When the reaction O-H* + MoO2Cl2 → O-MoO2Cl* + HCl at a full inhibitor layer of butylphosphonic acid (bound by BuPO3H2 + OH* → PC4H10O3* + H2O; 1.4 per nm²), less one molecule per cell, on amorphous WO3 with 4.1 OH/nm² (model of the native oxide on W) (1.46 nm² cell, gas at 10 Pa) is calculated with transition-state theory on r2SCAN+rVV10 (remark: not checked against measurements; a lower path may exist; from a constrained structure, not a true saddle; one patch of a glass that a learned potential made; the constraint may raise the top; with estimated vibrations), the log10 A (s⁻¹), reaction from the adsorbed state, 400 °C is 13.2 and the lg(k/s⁻¹) for the reaction starting from the adsorbed state, 400 °C is 6.9.
When the reaction Mo(cht)(CO)3 → C10H7MoO3* + H* (by C-H scission, on the surface's metal atoms; Mo(cht)(CO)3 = tricarbonyl(cycloheptatriene)molybdenum) at a full inhibitor layer of ethanol (bound by EtOH → C2H5O* + ½ H2; 6.7 per nm²) on clean TiN (100) facet (1.78 nm² cell, gas at 10 Pa) is calculated with transition-state theory on r2SCAN+rVV10 (remark: not checked against measurements; from a constrained structure, not a true saddle; its electronic state is in doubt; other bonds change too; with estimated vibrations), the log10 A (s⁻¹), reaction from the adsorbed state, 250 °C is 10.8 and the lg(k/s⁻¹) for the reaction starting from the adsorbed state, 250 °C is -16.2.
We ran transition-state theory on r2SCAN+rVV10 on the reaction Hf(NMe2)4 → HfC8H24N4(H)* (in which the surface's O-H bond parts, with what it took from the surface in brackets; Hf(NMe2)4 = tetrakis(dimethylamido)hafnium) on aminated m-HfO2(001) slab carrying bridge-bonded NH2 (3.8 nm⁻²) and bridge-bonded OH (3.8 nm⁻²) (1.06 nm² cell, gas at 10 Pa) (remark: this method missed its lab check on sticking probabilities; crowded by its periodic images; the slab has a lower form; with estimated vibrations) and found that its log10 A (s⁻¹), reaction from the adsorbed state, 250 °C is 13.5 and its lg(k/s⁻¹) for the reaction starting from the adsorbed state, 250 °C is 11.6.
We ran transition-state theory on r2SCAN+rVV10 on the reaction HfCp2Me2 → HfC11H13* + CH3* (HfCp2Me2 = bis(cyclopentadienyl)dimethylhafnium) at a full inhibitor layer of aniline (bound by aniline → C6H6N* + ½ H2; 5.4 per nm²) on bare Cu(111) (1.48 nm² cell, gas at 10 Pa) (remark: not checked against measurements; a surface atom is drawn up, over an unknown barrier; from a constrained structure, not a true saddle; the top may be a constrained point on the way into the layer; with estimated vibrations) and found that its log10 A (s⁻¹), reaction from the adsorbed state, 250 °C is 12.0 and its lg(k/s⁻¹) for the reaction starting from the adsorbed state, 250 °C is -33.4.